According to HSE, Fe_i migration in monoclinic HfO2 (hafnia) in P2_1/c, No. 14 (monoclinic, q = 0, unpaired electrons: 2) has a migration energy in the (1 0 0) plane of 2.46 eV.